DFT results

formula, system, theory, remark, result
antiparallel bilayer of GaSe-type AlSe on SnS2 sliding from AbC AccA to AbC BaaB stacking, "stacking listed bottom to top, anions in uppercase, layers strained to a common in-plane lattice constant", rev-vdW-DF2, not checked against measurements; sensitive to the choice of valence shells, "interlayer binding energy (in AbC AccA stacking) 16.86 meV/Å²; ΔE_s per unit cell, starting from AbC AccA stacking 18.98 meV per unit cell; sliding barrier normalized by interface area, starting from AbC AccA stacking 1.587 meV Å⁻²; interlayer sliding barrier for sliding away from AbC BaaB stacking 11.79 meV per unit cell; τ_max out of AbC AccA stacking 340 MPa"
parallel bilayer of CdI2-type ZnBr2 on PtSe2 sliding from AbC AbC to AbC BcA stacking, "stacking listed bottom to top, anions in uppercase, layers strained to a common in-plane lattice constant", rev-vdW-DF2, not checked against measurements; sensitive to the choice of valence shells, interlayer binding energy (in AbC BcA stacking) 15.65 meV/Å²; sliding barrier relative to AbC BcA stacking 14.85 meV per unit cell; sliding barrier per area (out of AbC BcA stacking) 1.236 meV/Å²; barrier to interlayer sliding from the AbC AbC stacking order 13.87 meV per unit cell; peak interlayer shear stress (out of AbC BcA stacking) 280 MPa
a 3-layer stack of WSi2N4 in AbBcBbA BaAcAaB AbBcBbA stacking, "sites lettered from the bottom, anions in capitals", optB86b-vdW, not checked against measurements; this method probably binds layers somewhat too strongly, layer-layer binding energy per vdW interface 30.07 meV Å⁻²
stack of two antiparallel SnS2 monolayers slipping from the AbC AcB to the AbC BaC stacking sequence, "with +4% biaxial strain applied, stacking notation starts at the bottom, capitals mark anions", rev-vdW-DF2, not checked against measurements; this method probably binds layers somewhat too strongly, binding energy between the layers 17.15 meV Å⁻²; sliding energy barrier 26.13 meV per unit cell; activation energy per unit area for layer sliding 2.064 meV Å⁻²
a 6-layer stack of BN in Ab Bc Ca Bc Ab Bc stacking, "sites lettered from the bottom, anions in capitals", rev-vdW-DF2, not checked against measurements; this method probably binds layers somewhat too strongly, layer-layer binding energy per vdW interface 21.42 meV Å⁻²
bilayer of PtSSe (Se-Pt-S from the bottom) on H-MoTe2 sliding from AbA BaC to AbA CbA stacking, "stacking listed bottom to top, anions in uppercase, layers strained to a common in-plane lattice constant", optB86b-vdW, not checked against measurements; sensitive to the choice of valence shells, interlayer binding energy E_b (AbA BaC stacking) 23.47 meV Å⁻²; interlayer sliding barrier starting from the AbA BaC configuration 29.35 meV per unit cell; sliding barrier per area (initial stacking AbA BaC) 2.661 meV Å⁻²; sliding barrier (out of AbA CbA stacking) 8.24 meV per unit cell; peak interfacial shear stress for layers sliding out of the AbA BaC configuration 534 MPa
5-layer WSe2 stacked AbA BcB CbC BaB AbA from bottom to top, "stacking notation starts at the bottom, capitals mark anions", optB86b-vdW, not checked against measurements; sensitive to the choice of valence shells, layer-layer binding energy per vdW interface 25.13 meV Å⁻²
antiparallel MgBr2 (top)/HfSe2 (bottom) bilayer during a lateral shift from AbC AcB to AbC BaC stacking, "stacking listed bottom to top, anions in uppercase, layers strained to a common in-plane lattice constant", rev-vdW-DF2, not checked against measurements; sensitive to the choice of valence shells, "interlayer binding energy per area in AbC AcB stacking 15.26 meV Å⁻²; sliding barrier out of AbC AcB stacking 15.91 meV per unit cell; areal energy barrier to sliding, leaving the AbC AcB stacking configuration 1.293 meV Å⁻²; sliding barrier out of AbC BaC stacking 7.86 meV per unit cell; theoretical interlayer shear strength, sliding out of AbC AcB stacking 275 MPa"
parallel WS2 bilayer whose stacking order changes from AbA BcB to AbA CaC as one layer slides over the other, "with -2% biaxial strain applied, stacking notation starts at the bottom, capitals mark anions", optB86b-vdW, not checked against measurements; this method probably binds layers somewhat too strongly, binding energy between the layers 25.15 meV Å⁻²; sliding energy barrier 13.36 meV per unit cell; activation energy per unit area for layer sliding 1.600 meV Å⁻²
antiparallel bilayer of GaSe-type AlSe on PtSe2 sliding from AbC AccA to AbC BaaB stacking, "stacking listed bottom to top, anions in uppercase, layers strained to a common in-plane lattice constant", DFT (LDA), not checked against measurements; the LDA lacks long-range dispersion, interlayer binding energy (in AbC BaaB stacking) 10.73 meV/Å²
a 3-layer stack of MoS2 in AbA BcB CbC stacking, "sites lettered from the bottom, anions in capitals", optB86b-vdW, not checked against measurements; this method probably binds layers somewhat too strongly, layer-layer binding energy per vdW interface 25.24 meV Å⁻²
"PtSSe(Se-Pt-S)/ZrS2 on sliding AbC AbC → AbC BcA, PtSSe on top and its atoms listed from the bottom", "stacking listed bottom to top, anions in uppercase, layers strained to a common in-plane lattice constant", rev-vdW-DF2, not checked against measurements; sensitive to the choice of valence shells, "binding energy between the layers in AbC AbC stacking 20.35 meV Å⁻²; barrier to interlayer sliding from the AbC AbC stacking order 31.83 meV per unit cell; sliding barrier per area out of AbC AbC stacking 2.770 meV Å⁻²; sliding barrier relative to AbC BcA stacking 6.13 meV per unit cell; maximum lateral shear stress between the layers, starting from AbC AbC stacking 570 MPa"
a 4-layer stack of GaSe in AbbA BccB CbbC BaaB stacking, "sites lettered from the bottom, anions in capitals", r2SCAN+rVV10, not checked against measurements, "layer-layer binding energy per vdW interface 15.02 meV Å⁻²; out-of-plane potential difference (top minus bottom, in vacuum) -34.8 mV; vertical electric polarisation P_2D (upwards taken as positive) -0.308 pC/m"
bilayer of MoSiGeN4 (N-Si-N-Mo-N-Ge-N from the bottom) on WSi2N4 sliding from AbBcBbA BaAcAaB to AbBcBbA CbBaBbC stacking, "stacking listed bottom to top, anions in uppercase, layers strained to a common in-plane lattice constant", DFT (LDA), not checked against measurements; the LDA lacks long-range dispersion, interlayer binding energy (in AbBcBbA BaAcAaB stacking) 12.93 meV/Å²
"SnSSe-on-ZrSe2 bilayer, with the SnSSe layer ordered S-Sn-Se upward, going from AbC AcB to AbC BaC stacking by sliding", "stacking listed bottom to top, anions in uppercase, layers strained to a common in-plane lattice constant", rev-vdW-DF2, "not checked against measurements; rough, as the gap is nearly or fully closed; sensitive to the choice of valence shells", "interlayer binding energy per area in AbC AcB stacking 18.47 meV Å⁻²; sliding barrier out of AbC AcB stacking 22.03 meV per unit cell; areal energy barrier to sliding, leaving the AbC AcB stacking configuration 1.796 meV Å⁻²; sliding barrier out of AbC BaC stacking 10.76 meV per unit cell; theoretical interlayer shear strength, sliding out of AbC AcB stacking 389 MPa"
bilayer of MoSiGeN4 (N-Si-N-Mo-N-Ge-N from the bottom) sliding from AbBcBbA BaAcAaB to AbBcBbA CbBaBbC stacking, "stacking notation starts at the bottom, capitals mark anions", DFT (LDA), not checked against measurements; the LDA lacks long-range dispersion, interlayer binding energy (in AbBcBbA BaAcAaB stacking) 12.63 meV/Å²
bilayer of BiTeI (Te-Bi-I from the bottom) sliding from AbC AcB to AbC BaC stacking, "stacking notation starts at the bottom, capitals mark anions", optB86b-vdW, not checked against measurements; sensitive to the choice of valence shells, "interlayer binding energy per area in AbC BaC stacking 17.83 meV Å⁻²; sliding barrier out of AbC BaC stacking 23.37 meV per unit cell; areal energy barrier to sliding, leaving the AbC BaC stacking configuration 1.432 meV Å⁻²; sliding barrier out of AbC AcB stacking 20.06 meV per unit cell; theoretical interlayer shear strength, sliding out of AbC BaC stacking 293 MPa"
4-layer MoSe2 with AbA CaC AbA BaB stacking, "stacking notation starts at the bottom, capitals mark anions", optB86b-vdW, not checked against measurements; sensitive to the choice of valence shells, layer-layer binding energy per vdW interface 25.09 meV Å⁻²
"bilayer MoSSe along the AbA BcB → AbA CaC sliding path (bottom layer S-Mo-Se, top layer Se-Mo-S, read upward)", "with +2% biaxial strain applied, stacking notation starts at the bottom, capitals mark anions", rev-vdW-DF2, not checked against measurements; sensitive to the choice of valence shells, binding energy between the layers 22.01 meV Å⁻²; sliding energy barrier 16.81 meV per unit cell; activation energy per unit area for layer sliding 1.791 meV Å⁻²; ideal interlayer shear strength 478 MPa
bilayer of GaSe-type GaInS2 (S-Ga-In-S from the bottom) on PtSe2 sliding from AbC AbbA to AbC BccB stacking, "stacking listed bottom to top, anions in uppercase, layers strained to a common in-plane lattice constant", DFT (LDA), not checked against measurements; the LDA lacks long-range dispersion, interlayer binding energy (in AbC AbbA stacking) 11.58 meV/Å²
an antiparallel bilayer of MgI2 sliding from AbC AcB to AbC BaC stacking, "sites lettered from the bottom, anions in capitals", DFT (LDA), not checked against measurements; the LDA lacks long-range dispersion, binding energy between the layers 7.27 meV Å⁻²
"ZrSSe-on-PtSe2 bilayer, with the ZrSSe layer ordered S-Zr-Se upward, going from AbC AcB to AbC BaC stacking by sliding", "stacking listed bottom to top, anions in uppercase, layers strained to a common in-plane lattice constant", optB86b-vdW, not checked against measurements; sensitive to the choice of valence shells, "interlayer binding energy per area in AbC BaC stacking 21.74 meV Å⁻²; sliding barrier out of AbC BaC stacking 22.41 meV per unit cell; areal energy barrier to sliding, leaving the AbC BaC stacking configuration 1.881 meV Å⁻²; sliding barrier out of AbC AcB stacking 6.75 meV per unit cell; theoretical interlayer shear strength, sliding out of AbC BaC stacking 368 MPa"